When a (0001)-oriented Fe3Ni surface (R-3m) (5.7 Å film) is calculated with HISS, the magnetic moment is 2.50 μB/atom.